DFT results

When N_C in rhombohedral RhTi2C in R-3m, rhombohedral (1 of 7 replaced) is calculated with vdW-DF3-opt2, the DOS within ~0.4 eV of EF is 0.675 states/eV per atom.
When tetragonal AlNiTi2 in I4/mmm, tetragonal is calculated with MEAM (force field), the softest optical mode frequency at q = 0 (negative if unstable) is 185.9 cm⁻¹.
We ran r2SCAN on a neutral Al-on-Sb antisite (next to 3 Al and 1 In) in In3Al4As5Sb2 in Cm (42-atom cell, from the pure elements) (remark: doubtful) and found that its formation energy is 2.53 eV.
We ran TM on Vac_S^0 (site 3 of 3) in monoclinic SnZrS3Se in Cm, monoclinic (pure-element reservoirs, 36-atom supercell) (remark: doubtful: it includes the strain energy of another functional's geometry) and found that its formation energy is 1.44 eV.
We ran r2SCAN on Sb_Ti in D019 trititanium aluminide (1 of 18 replaced) and found that its lattice parameter along the a axis is 5.801 Å, its c lattice constant is 4.641 Å, its avg. dopant–NN distance (12 neighbors) is 2.913 Å and its relative change in volume per atom is 1.088 %.
We ran HSE06 on a neutral Al-on-Ga antisite (site 2 of 2) in Ga3AlN2P2 in Amm2 (32-atom cell) and found that its theoretical maximum gap around the Fermi energy is 0.387 eV and its theoretical occupied-unoccupied gap is 0.387 eV.
When orthorhombic Cs4F3Br in Pmmm, orthorhombic is calculated with HSEsol (remark: doubtful), the mh* (harmonic average over directions) is 1.066 m_0.
When Vac_F^0 (2-fold site) in tetragonal FeRb2F5 in P4/mmm, tetragonal (supercell of 32 atoms) is calculated with r2SCAN (remark: not the ground state), the theoretical maximum gap around the Fermi energy is 1.952 eV and the theoretical occupied-unoccupied gap is 0.000 eV.
When RuPt2Ni2Al5 in P4mm is calculated with LDA, the theoretical band-gap energy is 0.00 eV.
We ran vdW-DF-cx on Sn_Zn in rocksalt zinc oxide (1 of 27 replaced) (remark: doubtful: it includes the strain energy of another functional's geometry) and found that its substitution energy is 2.31 eV.
We ran rev-vdW-DF2+SOC on trigonal U2SbN2 in P-3m1, trigonal and found that its net spin moment is 0.44 μ_B/atom.
We ran HISS on a (010)-oriented monoclinic HgCdSe2 surface in Cm, monoclinic (d_slab = 10.8 Å) and found that its theoretical smallest direct gap is 1.773 eV.
When a 2D sheet of PtSn2Hf2Se10 is calculated with mTASK, the conduction band minimum below the vacuum level is 4.47 eV.
We ran HSE06 on orthorhombic HfCs2Br2Cl3I in Fmm2, orthorhombic and found that its formation energy from the elements is -1.96 eV atom⁻¹.
We ran HSE06 on a (100)-oriented tetragonal CoCu2Sr2O2S2 surface in I4/mmm, tetragonal (d_slab = 5.7 Å) (remark: doubtful) and found that its theoretical band-gap energy is 1.02 eV.
When orthorhombic Ti4GeN2 in Cmcm, orthorhombic is calculated with r2SCAN, the lattice parameter along the a axis is 3.185 Å, the unit cell dimension b is 10.19 Å and the c lattice constant is 10.62 Å.
We ran LDA on Ir2InO6 in P-31m and found that its DOS within ~0.4 eV of EF is 0.754 states/eV per atom and its largest local magnetic moment (spin contribution) is 0.000 μB.
We ran SOGGA on a (010)-oriented orthorhombic chromia surface in Immm, orthorhombic (d_slab = 5.8 Å) (remark: not the ground state) and found that its largest local magnetic moment (spin contribution) is 2.886 μB.
We ran HSE06 on Mo_i^0 in monoclinic Mo2WTaSe8 in Cm, monoclinic (supercell of 24 atoms) (remark: doubtful: the cells may differ in a second way, such as a distortion that only some of them made, so their differences needn't come from the stated change) and found that its DOS within ~0.4 eV of EF is 0.098 states/eV per atom.
When Si_As (4-fold site) in monoclinic CuYAs2 in C2/m, monoclinic (1 of 16 replaced) is calculated with r2SCAN (remark: doubtful: the cells may differ in a second way, such as a distortion that only some of them made, so their differences needn't come from the stated change), the lattice parameter along the a axis is 5.488 Å and the unit cell dimension b is 5.487 Å.
We ran rev-vdW-DF2 on a (100)-oriented tetragonal CuBaSe2 surface in P4/nmm, tetragonal (d_slab = 9.1 Å) (remark: doubtful) and found that its DOS within ~0.2 eV of EF is 0.481 states/eV per atom.
When monoclinic Pb8Sc3Zr5 in Cm, monoclinic is calculated with PBEsol, the formation energy from the elements is -0.24 eV atom⁻¹.
When monoclinic Al2AuZr2 in C2/m, monoclinic is calculated with HISS, the DOS within ~0.4 eV of EF is 0.402 states/eV per atom.
When Vac_Sn^0 (next to 2 Sn) in triclinic Sn3AuSr3 in P-1, triclinic (supercell of 28 atoms) is calculated with PBEsol, the DOS within ~0.4 eV of EF is 0.411 states/eV per atom.
When Sc_Zn in hexagonal zinc telluride in P6422, hexagonal (1 of 12 replaced) is calculated with RS-DDH, the theoretical maximum gap around the Fermi energy is 0.960 eV and the theoretical occupied-unoccupied gap is 0.000 eV. Measurements on undoped ZnTe (F-43m) find a band gap of 2.26 eV (298 K).
When a (110)-oriented orthorhombic CuAu3 surface in Pmmm, orthorhombic (d_slab = 4.1 Å) is calculated with vdW-DF-cx, the theoretical band-gap energy is 0.00 eV. As measured, bulk CuAu3 (ordered L1_2, Pm-3m) has a band gap of 0 eV (metallic, no gap).
We ran r2SCAN on B_i^0 in monoclinic Co7PdSi2Ge2 in Pm, monoclinic (supercell of 24 atoms) and found that its DOS within ~0.4 eV of EF is 0.524 states/eV per atom, its spin polarization ratio near the Fermi energy is -26.60 %, its net spin magnetization integrated over the cell is 9.258 μB and its largest local magnetic moment (spin contribution) is 1.176 μB.
We ran MACE-MPA-0 (machine-learned potential) on Ag3Au3O4 in R-3m and found that its C44 is 7.56 GPa, its highest Γ-point phonon frequency of the simulation cell is 487.3 cm⁻¹, its Ag3O2–Au3O2 mixing energy (R-3m endmembers as reference) is -7.403 meV atom⁻¹, its Poisson's ratio (Hill) is 0.380, its longitudinal sound velocity vl (polycrystalline) is 2.561 km s⁻¹ and its polycrystalline shear wave velocity is 1.127 km s⁻¹.
We ran r2SCAN+rVV10 on cubic AlPt3 in Pm-3m, cubic and found that its DOS within ~0.2 eV of EF is 0.639 states/eV per atom and its average band velocity magnitude at EF is 4.039 10⁵ m/s.
When tetragonal GaNiSc2 in P4/mmm, tetragonal is calculated with HSE06, the DOS within ~0.4 eV of EF is 0.437 states/eV per atom.
When a (11-20)-oriented diyttrium carbide electride surface in R-3m, rhombohedral (d_slab = 8.9 Å) is calculated with PBEsol, the γ_surf is 1.41 J/m2.
When a neutral Sc-on-In antisite (site 4 of 4) in ScIn4AlN6 in C2 (36-atom cell, from the pure elements) is calculated with LDA (remark: doubtful: it includes the strain energy of another functional's geometry), the formation energy is -3.63 eV.